Relaxed structures from a DFT study of SiH2I2 adsorbed on Ni-terminated δ-Ni2Si(100) (axes b < a < c) precovered with 5.7 Cl per nm²

They can include metastable forms and reference structures, such as a clean host or a free molecule. Learned potentials proposed many of the starting structures, and made any amorphous part.

A slab (Cl6H2I2Ni48Si25), relaxed in rev-vdW-DF2 with the first 32 atoms held:
83
Lattice="10.2355 0 0 -0.551 10.2207 0 0 0 25" pbc="T T F"
Ni 0.311 1.679 6
Ni 7.85 4.234 6
Ni 5.154 6.789 6
Ni 2.457 9.344 6
Ni 4.737 0.949 6.646
Ni 2.041 3.504 6.646
Ni 9.58 6.059 6.646
Ni 6.883 8.614 6.646
Si 9.008 0.055 6.872
Si 6.311 2.61 6.872
Si 3.615 5.165 6.872
Si 0.918 7.72 6.872
Si 2.542 1.332 7.232
Si -0.155 3.887 7.232
Si 7.384 6.443 7.232
Si 4.687 8.998 7.232
Ni 8.507 2.226 7.459
Ni 5.81 4.782 7.459
Ni 3.114 7.337 7.459
Ni 0.417 9.892 7.459
Ni 6.777 0.401 8.104
Ni 4.081 2.956 8.104
Ni 1.384 5.511 8.104
Ni 8.923 8.067 8.104
Ni 0.762 2.154 8.508
Ni 8.3 4.709 8.508
Ni 5.604 7.264 8.508
Ni 2.907 9.819 8.508
Ni 9.268 0.329 9.154
Ni 6.571 2.884 9.154
Ni 3.874 5.439 9.154
Ni 1.178 7.994 9.154
Si 4.982 1.209 9.272
Si 2.288 3.77 9.306
Si 9.833 6.321 9.301
Si 7.134 8.875 9.278
Si 6.071 5.055 9.721
Si 8.751 2.489 9.761
Si 3.362 7.586 9.77
Si 0.661 10.161 9.77
Ni 2.787 1.607 9.921
Ni 0.091 4.14 9.93
Ni 7.635 6.705 9.91
Ni 4.93 9.245 9.888
Ni 7.206 0.836 10.542
Ni 4.529 3.44 10.563
Ni 1.816 5.953 10.558
Ni 9.341 8.533 10.56
Ni 0.304 1.703 11.092
Ni 7.856 4.268 11.066
Ni 5.208 6.795 11.1
Ni 2.468 9.351 11.063
Ni 4.705 0.901 11.504
Ni 6.868 8.617 11.521
Ni 2.021 3.465 11.589
Ni 9.552 6.039 11.551
Si 6.253 2.548 11.832
Si 3.63 5.152 11.869
Si 0.87 7.666 11.911
Si 8.956 0.035 11.951
Si 2.49 1.234 12.235
Si 4.638 8.932 12.221
Si 10.014 3.851 12.276
Si 7.351 6.448 12.254
Ni 8.428 2.197 12.38
Ni 3.064 7.283 12.368
Ni 0.373 9.836 12.383
Ni 5.802 4.725 12.475
Ni 6.768 0.402 12.985
Ni 4.084 2.935 13.003
Ni 1.408 5.484 13.025
Ni 8.942 8.114 13.016
H 2.567 4.055 13.055
H 6.478 4.874 13.946
Cl 2.968 1.572 14.436
Cl 5.047 9.295 14.394
Si 5.565 3.657 14.495
Cl 0.075 4.343 14.476
Cl 2.583 6.804 14.516
Cl 7.725 6.948 14.478
Cl -0.158 9.443 14.542
I 7.615 2.038 14.914
I 4.933 4.391 16.748

A slab (Cl6H2I2Ni48Si25), relaxed in rev-vdW-DF2 with the first 32 atoms held:
83
Lattice="10.2355 0 0 -0.551 10.2207 0 0 0 25" pbc="T T F"
Ni 0.311 1.679 6
Ni 7.85 4.234 6
Ni 5.154 6.789 6
Ni 2.457 9.344 6
Ni 4.737 0.949 6.646
Ni 2.041 3.504 6.646
Ni 9.58 6.059 6.646
Ni 6.883 8.614 6.646
Si 9.008 0.055 6.872
Si 6.311 2.61 6.872
Si 3.615 5.165 6.872
Si 0.918 7.72 6.872
Si 2.542 1.332 7.232
Si -0.155 3.887 7.232
Si 7.384 6.443 7.232
Si 4.687 8.998 7.232
Ni 8.507 2.226 7.459
Ni 5.81 4.782 7.459
Ni 3.114 7.337 7.459
Ni 0.417 9.892 7.459
Ni 6.777 0.401 8.104
Ni 4.081 2.956 8.104
Ni 1.384 5.511 8.104
Ni 8.923 8.067 8.104
Ni 0.762 2.154 8.508
Ni 8.3 4.709 8.508
Ni 5.604 7.264 8.508
Ni 2.907 9.819 8.508
Ni 9.268 0.329 9.154
Ni 6.571 2.884 9.154
Ni 3.874 5.439 9.154
Ni 1.178 7.994 9.154
Si 4.987 1.212 9.29
Si 2.29 3.766 9.288
Si 9.828 6.321 9.281
Si 7.131 8.877 9.288
Si 8.746 2.488 9.771
Si 6.058 5.034 9.771
Si 3.362 7.592 9.774
Si 0.658 10.153 9.774
Ni 2.785 1.593 9.89
Ni 0.084 4.144 9.897
Ni 7.627 6.695 9.897
Ni 4.934 9.255 9.89
Ni 1.811 5.951 10.546
Ni 9.339 8.516 10.546
Ni 7.189 0.867 10.564
Ni 4.524 3.392 10.564
Ni 0.337 1.72 11.073
Ni 7.878 4.263 11.099
Ni 5.193 6.817 11.073
Ni 2.488 9.377 11.058
Ni 4.719 0.93 11.532
Ni 2.026 3.488 11.532
Ni 9.568 6.047 11.524
Ni 6.868 8.598 11.532
Si 8.965 0.026 11.878
Si 3.588 5.121 11.878
Si 0.886 7.686 11.876
Si 6.27 2.566 11.975
Si 2.505 1.29 12.223
Si -0.173 3.869 12.249
Si 7.367 6.423 12.249
Si 4.647 8.959 12.223
Ni 3.08 7.3 12.348
Ni 0.382 9.856 12.348
Ni 8.481 2.195 12.373
Ni 5.78 4.754 12.373
Ni 6.779 0.409 12.987
Ni 4.089 2.958 12.987
Ni 1.412 5.55 12.993
Ni 8.96 8.096 12.993
Cl 2.886 1.691 14.423
Cl 5.028 9.36 14.423
Cl 0.246 4.316 14.468
Cl 2.631 6.806 14.522
Cl 7.791 6.866 14.468
Cl -0.087 9.382 14.521
I 8.275 1.563 14.994
I 5.16 4.515 14.993
Si 7.11 3.453 16.154
H 8.118 4.517 16.382
H 6.561 2.875 17.409

A slab (Cl6H2I2Ni48Si25), relaxed in rev-vdW-DF2 with the first 32 atoms held:
83
Lattice="10.2355 0 0 -0.551 10.2207 0 0 0 25" pbc="T T F"
Ni 0.311 1.679 6
Ni 7.85 4.234 6
Ni 5.154 6.789 6
Ni 2.457 9.344 6
Ni 4.737 0.949 6.646
Ni 2.041 3.504 6.646
Ni 9.58 6.059 6.646
Ni 6.883 8.614 6.646
Si 9.008 0.055 6.872
Si 6.311 2.61 6.872
Si 3.615 5.165 6.872
Si 0.918 7.72 6.872
Si 2.542 1.332 7.232
Si -0.155 3.887 7.232
Si 7.384 6.443 7.232
Si 4.687 8.998 7.232
Ni 8.507 2.226 7.459
Ni 5.81 4.782 7.459
Ni 3.114 7.337 7.459
Ni 0.417 9.892 7.459
Ni 6.777 0.401 8.104
Ni 4.081 2.956 8.104
Ni 1.384 5.511 8.104
Ni 8.923 8.067 8.104
Ni 0.762 2.154 8.508
Ni 8.3 4.709 8.508
Ni 5.604 7.264 8.508
Ni 2.907 9.819 8.508
Ni 9.268 0.329 9.154
Ni 6.571 2.884 9.154
Ni 3.874 5.439 9.154
Ni 1.178 7.994 9.154
Si 4.985 1.206 9.287
Si 2.291 3.768 9.294
Si 9.832 6.323 9.291
Si 7.131 8.876 9.284
Si 6.066 5.058 9.722
Si 8.754 2.489 9.757
Si 3.362 7.576 9.782
Si 0.66 10.162 9.771
Ni 2.799 1.598 9.925
Ni 0.09 4.145 9.911
Ni 7.632 6.706 9.908
Ni 4.923 9.244 9.908
Ni 7.218 0.821 10.539
Ni 4.502 3.467 10.571
Ni 1.831 5.936 10.569
Ni 9.334 8.539 10.558
Ni 0.304 1.71 11.093
Ni 7.881 4.293 11.058
Ni 5.178 6.752 11.116
Ni 2.46 9.343 11.058
Ni 2.029 3.483 11.54
Ni 9.562 6.045 11.535
Ni 6.863 8.595 11.529
Ni 4.691 0.872 11.557
Si 6.297 2.596 11.698
Si 0.879 7.679 11.878
Si 8.938 0.022 11.978
Si 3.583 5.084 12.053
Si 2.452 1.272 12.244
Si 4.646 8.888 12.243
Si -0.196 3.848 12.26
Si 7.359 6.429 12.252
Ni 8.424 2.199 12.361
Ni 3.059 7.275 12.389
Ni 0.367 9.843 12.377
Ni 5.813 4.708 12.488
Ni 6.721 0.397 12.989
H 5.167 1.368 13.034
Ni 4.133 2.878 13
Ni 1.382 5.542 13.024
Ni 8.973 8.087 13.011
H 6.439 4.912 13.971
Cl 2.726 1.816 14.44
Cl 0.186 4.277 14.449
Cl 5.143 9.165 14.424
Si 5.582 3.647 14.506
Cl 2.528 6.835 14.545
Cl 7.816 6.876 14.479
Cl -0.165 9.449 14.534
I 7.648 2.043 14.892
I 4.931 4.385 16.748

A slab (Cl6H2I2Ni48Si25), relaxed in rev-vdW-DF2 with the first 32 atoms held:
83
Lattice="10.2355 0 0 -0.551 10.2207 0 0 0 25" pbc="T T F"
Ni 0.311 1.679 6
Ni 7.85 4.234 6
Ni 5.154 6.789 6
Ni 2.457 9.344 6
Ni 4.737 0.949 6.646
Ni 2.041 3.504 6.646
Ni 9.58 6.059 6.646
Ni 6.883 8.614 6.646
Si 9.008 0.055 6.872
Si 6.311 2.61 6.872
Si 3.615 5.165 6.872
Si 0.918 7.72 6.872
Si 2.542 1.332 7.232
Si -0.155 3.887 7.232
Si 7.384 6.443 7.232
Si 4.687 8.998 7.232
Ni 8.507 2.226 7.459
Ni 5.81 4.782 7.459
Ni 3.114 7.337 7.459
Ni 0.417 9.892 7.459
Ni 6.777 0.401 8.104
Ni 4.081 2.956 8.104
Ni 1.384 5.511 8.104
Ni 8.923 8.067 8.104
Ni 0.762 2.154 8.508
Ni 8.3 4.709 8.508
Ni 5.604 7.264 8.508
Ni 2.907 9.819 8.508
Ni 9.268 0.329 9.154
Ni 6.571 2.884 9.154
Ni 3.874 5.439 9.154
Ni 1.178 7.994 9.154
Si 4.988 1.21 9.284
Si 2.301 3.766 9.28
Si 9.828 6.335 9.292
Si 7.131 8.879 9.284
Si 3.355 7.593 9.747
Si 8.763 2.497 9.764
Si 6.032 5.05 9.781
Si 0.671 10.126 9.784
Ni 2.789 1.572 9.894
Ni 0.109 4.165 9.865
Ni 7.611 6.702 9.897
Ni 4.927 9.251 9.913
Ni 7.212 0.862 10.54
Ni 4.493 3.411 10.557
Ni 1.823 5.983 10.608
Ni 9.357 8.496 10.561
Ni 0.334 1.672 11.046
Ni 7.84 4.254 11.043
Ni 5.127 6.818 11.109
Ni 2.487 9.318 11.111
Ni 4.728 0.919 11.526
Ni 2.046 3.418 11.501
Ni 9.489 6.053 11.522
Ni 6.847 8.607 11.524
Si 8.973 0.026 11.88
Si 6.283 2.574 11.885
Si 3.53 5.104 12.003
Si 0.852 7.618 12.03
Si -0.196 3.846 12.111
Si 2.514 1.243 12.246
Si 7.297 6.417 12.252
Si 4.645 8.958 12.273
Ni 8.507 2.227 12.409
Ni 5.752 4.734 12.371
Ni 0.372 9.823 12.364
Ni 3.042 7.264 12.531
Ni 1.283 5.38 12.935
Ni 6.859 0.488 12.981
Ni 4.108 2.941 13.013
Ni 8.885 8.105 13.015
H 0.862 4.445 14.069
Cl 2.903 1.613 14.412
Cl 7.61 6.851 14.432
Cl 8.076 1.77 14.528
Cl 5.303 4.176 14.526
Cl -0.17 9.368 14.526
Cl 5.178 9.53 14.464
I 3.079 7.292 15.149
Si 1.134 5.713 15.195
H -0.071 6.479 15.595
I 1.527 4.094 17.006

A slab (Cl6H2I2Ni48Si25), relaxed in rev-vdW-DF2 with the first 32 atoms held:
83
Lattice="10.2355 0 0 -0.551 10.2207 0 0 0 25" pbc="T T F"
Ni 0.311 1.679 6
Ni 7.85 4.234 6
Ni 5.154 6.789 6
Ni 2.457 9.344 6
Ni 4.737 0.949 6.646
Ni 2.041 3.504 6.646
Ni 9.58 6.059 6.646
Ni 6.883 8.614 6.646
Si 9.008 0.055 6.872
Si 6.311 2.61 6.872
Si 3.615 5.165 6.872
Si 0.918 7.72 6.872
Si 2.542 1.332 7.232
Si -0.155 3.887 7.232
Si 7.384 6.443 7.232
Si 4.687 8.998 7.232
Ni 8.507 2.226 7.459
Ni 5.81 4.782 7.459
Ni 3.114 7.337 7.459
Ni 0.417 9.892 7.459
Ni 6.777 0.401 8.104
Ni 4.081 2.956 8.104
Ni 1.384 5.511 8.104
Ni 8.923 8.067 8.104
Ni 0.762 2.154 8.508
Ni 8.3 4.709 8.508
Ni 5.604 7.264 8.508
Ni 2.907 9.819 8.508
Ni 9.268 0.329 9.154
Ni 6.571 2.884 9.154
Ni 3.874 5.439 9.154
Ni 1.178 7.994 9.154
Si 4.986 1.225 9.304
Si 2.288 3.772 9.308
Si 9.835 6.32 9.303
Si 7.146 8.877 9.312
Si 8.745 2.478 9.782
Si 6.044 5.024 9.789
Si 3.364 7.603 9.756
Si 0.644 10.139 9.788
Ni 2.775 1.588 9.9
Ni 0.092 4.147 9.94
Ni 7.628 6.686 9.9
Ni 4.937 9.261 9.881
Ni 7.187 0.837 10.555
Ni 4.49 3.415 10.571
Ni 1.84 5.992 10.588
Ni 9.357 8.496 10.569
Ni 0.345 1.71 11.04
Ni 7.878 4.268 11.041
Ni 5.159 6.796 11.04
Ni 2.457 9.357 11.046
Ni 4.647 0.947 11.533
Ni 9.56 6.042 11.543
Ni 6.88 8.509 11.543
Ni 2.032 3.472 11.551
Si 6.233 2.523 12
Si 3.548 5.158 12.018
Si 0.917 7.655 12.016
Si 8.361 10.186 11.987
Si 4.69 9.01 12.169
Si 2.459 1.295 12.268
Ni 8.436 2.148 12.283
Si -0.135 3.901 12.314
Si 7.369 6.35 12.271
Ni 5.765 4.728 12.354
Ni 0.349 9.843 12.356
Ni 3.147 7.374 12.476
Ni 6.712 0.35 12.935
Ni 4.07 2.999 13.04
Ni 1.408 5.532 12.96
Ni 8.978 8.035 13.035
Cl 9.306 3.061 14.188
H 7.316 0.746 14.264
Cl 2.755 1.753 14.416
Cl 7.888 6.599 14.425
Cl 5.36 4.187 14.517
Cl -0.233 9.452 14.522
I 3.608 7.936 14.935
Si 5.634 9.703 14.921
Cl 1.301 5.413 15.079
H 6.638 8.774 15.498
I 5.506 0.924 16.808

A slab (Cl6H2I2Ni48Si25), relaxed in rev-vdW-DF2 with the first 32 atoms held:
83
Lattice="10.2355 0 0 -0.551 10.2207 0 0 0 25" pbc="T T F"
Ni 0.311 1.679 6
Ni 7.85 4.234 6
Ni 5.154 6.789 6
Ni 2.457 9.344 6
Ni 4.737 0.949 6.646
Ni 2.041 3.504 6.646
Ni 9.58 6.059 6.646
Ni 6.883 8.614 6.646
Si 9.008 0.055 6.872
Si 6.311 2.61 6.872
Si 3.615 5.165 6.872
Si 0.918 7.72 6.872
Si 2.542 1.332 7.232
Si -0.155 3.887 7.232
Si 7.384 6.443 7.232
Si 4.687 8.998 7.232
Ni 8.507 2.226 7.459
Ni 5.81 4.782 7.459
Ni 3.114 7.337 7.459
Ni 0.417 9.892 7.459
Ni 6.777 0.401 8.104
Ni 4.081 2.956 8.104
Ni 1.384 5.511 8.104
Ni 8.923 8.067 8.104
Ni 0.762 2.154 8.508
Ni 8.3 4.709 8.508
Ni 5.604 7.264 8.508
Ni 2.907 9.819 8.508
Ni 9.268 0.329 9.154
Ni 6.571 2.884 9.154
Ni 3.874 5.439 9.154
Ni 1.178 7.994 9.154
Si 4.997 1.211 9.318
Si 2.289 3.771 9.267
Si 9.824 6.326 9.283
Si 7.132 8.877 9.284
Si 8.754 2.493 9.769
Si 6.042 5.038 9.781
Si 3.372 7.601 9.761
Si 0.674 10.148 9.769
Ni 2.793 1.592 9.868
Ni 0.087 4.151 9.892
Ni 7.625 6.7 9.903
Ni 4.94 9.259 9.918
Ni 1.808 5.979 10.517
Ni 7.229 0.861 10.575
Ni 4.503 3.375 10.592
Ni 9.36 8.539 10.563
Ni 0.321 1.678 11.044
Ni 7.858 4.251 11.063
Ni 5.178 6.827 11.098
Ni 2.495 9.354 11.072
Ni 1.998 3.483 11.494
Ni 9.527 6.067 11.526
Ni 6.894 8.607 11.528
Ni 4.752 0.913 11.585
Si 9.003 0.031 11.929
Si 6.291 2.556 11.932
Si 3.547 5.128 11.897
Si 0.876 7.687 11.905
Si 2.544 1.311 12.15
Si -0.182 3.908 12.209
Si 7.328 6.412 12.258
Si 4.686 8.946 12.276
Ni 8.514 2.227 12.446
Ni 5.742 4.726 12.351
Ni 3.068 7.3 12.396
Ni 0.43 9.883 12.442
Ni 1.354 5.504 12.913
Ni 6.855 0.423 13.035
Ni 8.972 8.1 13.015
Ni 3.902 2.971 13.083
Cl 7.768 6.77 14.42
Cl 5.198 9.245 14.447
Cl 5.453 4.033 14.46
Cl 2.431 6.634 14.518
Cl 8.075 1.675 14.564
Cl -0.12 9.386 14.566
I 2.166 2.814 15.118
H 2.652 9.95 15.372
Si 2.97 0.781 16.387
H 1.872 0.495 17.345
I 5.035 1.301 17.569

A slab (Cl6H2I2Ni48Si25), relaxed in rev-vdW-DF2 with the first 32 atoms held:
83
Lattice="10.2355 0 0 -0.551 10.2207 0 0 0 25" pbc="T T F"
Ni 0.311 1.679 6
Ni 7.85 4.234 6
Ni 5.154 6.789 6
Ni 2.457 9.344 6
Ni 4.737 0.949 6.646
Ni 2.041 3.504 6.646
Ni 9.58 6.059 6.646
Ni 6.883 8.614 6.646
Si 9.008 0.055 6.872
Si 6.311 2.61 6.872
Si 3.615 5.165 6.872
Si 0.918 7.72 6.872
Si 2.542 1.332 7.232
Si -0.155 3.887 7.232
Si 7.384 6.443 7.232
Si 4.687 8.998 7.232
Ni 8.507 2.226 7.459
Ni 5.81 4.782 7.459
Ni 3.114 7.337 7.459
Ni 0.417 9.892 7.459
Ni 6.777 0.401 8.104
Ni 4.081 2.956 8.104
Ni 1.384 5.511 8.104
Ni 8.923 8.067 8.104
Ni 0.762 2.154 8.508
Ni 8.3 4.709 8.508
Ni 5.604 7.264 8.508
Ni 2.907 9.819 8.508
Ni 9.268 0.329 9.154
Ni 6.571 2.884 9.154
Ni 3.874 5.439 9.154
Ni 1.178 7.994 9.154
Si 9.836 6.321 9.323
Si 7.131 8.882 9.297
Si 4.986 1.219 9.369
Si 2.298 3.769 9.379
Si 8.733 2.484 9.777
Si 6.036 5.015 9.794
Si 3.35 7.576 9.778
Si 0.658 10.149 9.769
Ni 0.088 4.148 9.928
Ni 7.628 6.697 9.885
Ni 4.932 9.249 9.918
Ni 2.78 1.585 9.968
Ni 7.178 0.874 10.571
Ni 4.503 3.379 10.597
Ni 1.826 5.942 10.604
Ni 9.358 8.51 10.575
Ni 0.353 1.759 10.985
Ni 7.925 4.317 10.995
Ni 5.218 6.85 10.993
Ni 2.525 9.392 10.985
Ni 6.885 8.567 11.534
Ni 4.724 0.865 11.64
Ni 9.544 6.076 11.583
Ni 1.965 3.487 11.659
Si 8.991 0.038 11.894
Si 0.906 7.718 11.925
Si 3.54 5.078 12.082
Ni 8.454 2.206 12.249
Si 6.226 2.494 12.162
Ni 5.782 4.733 12.246
Si 7.369 6.441 12.244
Ni 0.401 9.885 12.223
Si -0.174 3.913 12.313
Ni 3.095 7.286 12.262
Si 4.706 8.976 12.298
Si 2.577 1.365 12.369
Ni 6.865 0.292 12.981
Ni 4.095 2.948 12.972
Ni 8.869 8.108 13.045
Ni 1.287 5.603 13.07
Cl 1.676 0.435 14.235
Cl 9.204 3.033 14.236
Cl 6.642 5.673 14.199
Cl 3.907 8.141 14.24
H 2.423 5.423 14.411
Cl -0.101 6.819 14.529
Cl 7.486 9.371 14.539
I 4.253 3.025 15.503
Si 2.274 4.576 15.68
H 1.08 3.705 15.763
I 2.428 6.054 17.612
